DFT results

HSE run on Tl2VCl5 (P4/mmm) finished: calculated band gap = 2.86 eV
HSE run on Y6RuTe5 (C2/m) finished: calculated band gap = 0.00 eV
r²SCAN run on LaPdPtSi2 (P4/nmm) finished: calculated band gap = 0.00 eV
HSE run on C20H22F6S2Sb (P-1) finished: calculated band gap = 1.18 eV
HSE run on Bi3AsTe3S3 (R3m) finished: calculated band gap = 0.40 eV
HSE run on U3Cu3Sb4 (I-43d) finished: calculated band gap = 0.35 eV
HSE run on Tl4S3 (P2_1/c) finished: calculated band gap = 1.36 eV
HSE run on BaCa2Sb2 (P-3m1) finished: calculated band gap = 1.73 eV
HSE run on Au3InGaSb (P21/m) finished: calculated band gap = 0.00 eV
r²SCAN run on CaCuN (C2/c) finished: calculated band gap = 0.75 eV
HSE run on Ra3In4O9 (R-3m) finished: calculated band gap = 2.77 eV
HSE run on Ca2LaPaS6 (R3) finished: calculated band gap = 3.36 eV